DFT results

| compound | case | theory | remark | result |
|---|---|---|---|---|
| bare (100) face of TiN | tricarbonyl(trimethylenemethane)ruthenium adsorbed on a full inhibitor layer of phenol (bound by phenol → C6H5O* + ½ H2; 5.6 per nm²), less one molecule per cell,, lateral cell area: 1.78 nm² | optB88-vdW//r2SCAN+rVV10 | not checked against measurements | molecular adsorption energy (negative if bound) -0.91 eV |
| a-HfO$_{2}$ (F coverage: 6.7 nm⁻²) | tricarbonyl(2,3-dimethylbutadiene)ruthenium adsorbed, lateral cell area: 1.19 nm² | transition-state theory on rev-vdW-DF2//r2SCAN+rVV10 | not checked against measurements; one patch of a glass that a learned potential made; the slab has a lower form | Arrhenius activation energy of molecular desorption (250 °C) 0.80 eV; log10 of the rate constant of molecular desorption in s⁻¹ (150 °C) 9.4; log10 of the rate constant of molecular desorption in s⁻¹ (250 °C) 11.2; log10 of the rate constant of molecular desorption in s⁻¹ (350 °C) 12.4 |
| (110)-oriented Mo with a (2×1) superstructure of O in threefold hollows (one O per two surface Mo atoms) | reaction Ru(tmm)(CO)3 → RuC6H6O2* + CO* (Ru(tmm)(CO)3 = tricarbonyl(trimethylenemethane)ruthenium) at a full inhibitor layer of butanethiol (bound by BuSH → C4H9S* + ½ H2; 5.0 per nm²), less one molecule per cell,, 1.82 nm² periodic slab, gas held at 10 Pa | transition-state theory on rev-vdW-DF2//r2SCAN+rVV10 | not checked against measurements; a higher saddle may lie on the way; an unconfirmed saddle; the reference layer relaxed to a lower form; with estimated vibrations | Arrhenius activation energy of the reaction from the adsorbed state (250 °C) 2.27 eV; log10 of the rate constant of the reaction from the adsorbed state in s⁻¹ (250 °C) -9.4; log10 of the reverse rate constant in s⁻¹ (250 °C) 3.1; log10 of the forward rate per site in s⁻¹, ignoring the reverse reaction (250 °C) -20.2 |
| bare (0001) face of ruthenium | tricarbonyl(trimethylenemethane)ruthenium adsorbed on a full inhibitor layer of butanoic acid (bound by nPrCOOH → C4H7O2* + ½ H2; 6.3 per nm²), less one molecule per cell,, 1.57 nm² periodic slab, gas held at 10 Pa | transition-state theory on optB88-vdW//r2SCAN+rVV10 | not checked against measurements; with estimated vibrations | log10 of the equilibrium fractional coverage by the intact molecule, ignoring reactions (250 °C) -10.0 |